Calculations on orthorhombic La2CdPb in Amm2 with PET-OMAD-S (machine-learned potential) (remark: without LO-TO splitting) yield a highest zone-center phonon frequency of 130 cm⁻¹.

Calculations on orthorhombic PdSe2 in Pbca with r2SCAN+rVV10 yield a lowest optical phonon at the zone centre (negative if imaginary) of 67.02 cm⁻¹.

Calculations on NiCu in P-6m2 with EAM (force field) yield an energy relative to the P4/nmm structure of -28.49 meV/atom.

With PBE, we obtain for KYO2 in R-3m a lattice constant a of 3.479 Å, a lattice constant c of 18.77 Å, a density of 4.051 g/cm³ and a mean distance to the nearest neighbour of 2.442 Å. In experiments on it, a = 3.47, c = 18.6 Å (α-NaFeO2 type).

With r2SCAN+SOC, we obtain for trigonal MgZnAsF in P3m1 a mean electron effective mass of 0.24 electron masses.

Calculations on W4Se3Te5 in P3m1 (+0.8% biaxial strain in the (0001) plane) with rev-vdW-DF2 yield a strain normal to the (0001) plane of -0.380 %.

With SCAN, we obtain for Al2NP in P-6m2 a hole mass (harmonic mean over directions) of 1.190 m_e.

With r2SCAN, we obtain for rhombohedral BiScO3 in R-3c a formation energy of -2.46 eV per atom.

Calculations on trigonal Ti2N in P-3m1 (in the unit cell of Ti2O) with PBE yield a density of states within about 0.2 eV of the Fermi level of 1.049 states/eV per atom and a mean Fermi velocity of 2.145 10⁵ m/s.

With WC, we obtain for orthorhombic SrHfO3 in Imma (-1.5% (001) biaxial strain) (remark: doubtful) a hole mass (harmonic mean over directions) of 1.978 m_e.

With r2SCAN, we obtain for Ga7As3PSb3 in P1 a computed band gap of 0.46 eV.

With LDA, we obtain for orthorhombic GdScAlN3 in Imm2 a density of 6.572 g/cm³, a mean distance to the nearest neighbour of 2.140 Å, a lattice constant a of 3.127 Å, a lattice constant b of 4.639 Å, a lattice constant c of 9.448 Å and a mean distance from the Gd site to its 6 nearest neighbours of 2.337 Å.

With LDA, we obtain for a two-dimensional (2D) nanosheet of TaWS4 (biaxially strained in plane by -3%) a work function of 6.12 eV.

Calculations on a two-dimensional (2D) nanosheet of GeSe2 with CHGNet 0.3.0 (machine-learned potential) yield a lowest optical phonon at the zone centre (negative if imaginary) of -110.7 cm⁻¹.

Calculations on tetragonal PbTiO3 in P4mm (-2.25% uniaxial strain along [001], other dimensions held) with PBE0 yield a computed band gap of 3.87 eV.

Calculations on rhombohedral Na2TaNbO6 in R3 with SevenNet-0 (machine-learned potential) yield a shear modulus (Hill average) of 51.33 GPa, a Young's modulus (Hill average) of 133.4 GPa, an elastic constant C11 of 199.1 GPa, an elastic constant C12 of 70.33 GPa, an elastic constant C13 of 69.13 GPa and an elastic constant C33 of 184.4 GPa.

Calculations on Sr2InTaO6 in C2/m (+2% biaxial strain in the (100) plane) with PBE yield an energy relative to the unstrained cell of 9.056 meV/atom and a mean in-plane stress, positive in tension of 5.202 GPa.

Calculations on Co2InSb in C2/m with vdW-DF-C09 yield a density of states within about 0.2 eV of the Fermi level of 0.769 states/eV per atom.

With PBEsol, we obtain for monoclinic MnNbO2S2 in Pm (pressure: 8 GPa) a volume of 13.1 Å³ per atom.

With PBE, we obtain for trigonal LiAlS2 in P3m1 a lowest optical phonon at the zone centre (negative if imaginary) of 88.32 cm⁻¹.

Calculations on monoclinic Lu2TaNbO8 in P2 (biaxially strained by +2.4% in the (010) plane, cell otherwise fixed) with PBE (remark: doubtful) yield a hole mass (harmonic mean over directions) of 1.497 m_e and an energy relative to the unstrained cell of 16.93 meV/atom.

With PBEsol, we obtain for CrTi3ZrN5 in I4mm (-2.4% biaxial strain in the (001) plane) a net magnetic moment of 0.22 μB per atom.

Calculations on pyrochlore Y2Hf2O7 (+2% strain applied along the [001] axis) with HSE06 yield a computed band gap of 4.90 eV.

Calculations on 19H-SiC in P3m1 (+0.5% (10-10) biaxial strain) with SevenNet-0 (machine-learned potential) yield an energy relative to the unstrained cell of 0.691 meV/atom and a mean in-plane stress, positive in tension of 2.096 GPa.